According to r2SCAN, tetragonal Na2Ta2S5O [I4/mmm, No. 139] (remark: doubtful: it includes the strain energy of another functional's geometry) has an energy of mixing ΔE_mix (reference states: NaTaO3 and NaTaS3, both in space group Pm-3m) of 30.13 meV/atom.